trigonal AuIrRhZn3Zr3 (P3), Rh(Zr)^0, 27-atom cell; PBEsol; DOS within ~0.4 eV of EF 0.573 states/eV per atom